{"formula": "wurtzite-stannite copper zinc germanium sulfide", "sg": "Pmn2₁, orthorhombic", "case": "temperature: 300, mass of: Ge, mass: 28.1", "xc": "Boltzmann equation in r²SCAN, with Ge's mass set to 28.1", "coherence fraction κC/(κP + κC) at 300 K from r2SCAN BTE calculations with one element's mass modified [%]": 2.05, "Γ_4ph/Γ_total of heat-carrying phonons at 300 K (r2SCAN, BTE, mass of one element changed) [%]": 13.3, "Λ50 at 300 K (phonon BTE, r2SCAN, mass of one element changed) [nm]": 209.3, "a-axis lattice thermal conductivity κ_lat at 300 K with mass substitution on one element (r2SCAN, phonon BTE) [W/(m·K)]": 8.14, "b-axis lattice thermal conductivity at 300 K (BTE, r2SCAN) with the atomic mass of one element changed [W/(m·K)]": 7.14, "κL along c at 300 K (r2SCAN BTE, mass of one atomic species changed) [W/(m·K)]": 8.88}